Calculated properties

We ran TASK on Al₃CuP₂Se₂ (No. 115) ((001) in-plane biaxial strain of +2%, no out-of-plane cell relaxation) and found that its calculated band gap is 1.55 eV.
When Cs3RbCl4 (Cmmm) is calculated with r2SCAN, the formation energy per atom is -2.24 eV per atom.